Compound, Symmetry, Case, Method, Remark, Result
PtBaAs2O8, C2/m, "Bi_As defect, 1-in-6 replacement", r2SCAN+D3(BJ)-ATM, -, substitution energy 3.2 eV
Ni9ZrMg2, R-3m, "Ta_Zr defect, 1-in-4 replacement", DFT (r2SCAN), doubtful, spin polarisation near the Fermi level -27.91 %; net spin moment of the cell 9.407 μB; largest spin moment on one atom 0.334 μB
H2MnOCl2(100) surface, Pnma, 13.3 Å slab, HSE12, -, largest spin moment on one atom 4.613 μB
2H-CuAlO2, P63/mmc, "Se substituting for O, 1 in 16", WC, doubtful: it includes the strain energy of another functional's geometry, substitution energy 5.6 eV
Ni6Pd2N, Fm-3m, -, DFT-LDA, -, density of states within about 0.2 eV of the Fermi level 1.347 states/eV per atom
GaIn3Se2S2, P3m1, "v_In[0] defect (site 2 of 6), 48-atom supercell", DFT-LDA, "doubtful: the moment doesn't fit the electron count, so bands are partly filled on this k-mesh", net spin moment of the cell 0.775 μB; largest spin moment on one atom 0.229 μB
YScCu2Ga2, P-3m1, "(11-20) surface, 8.5 Å film", DFT (r2SCAN), -, work function 4.2 eV
ordered Ta2W0.5Mo0.5, -, "slab model of the (110) surface, thickness ≈ 9 Å, Fe substituted for the outermost W", DFT (PBEsol), -, density of states within about 0.2 eV of the Fermi level 0.928 states/eV per atom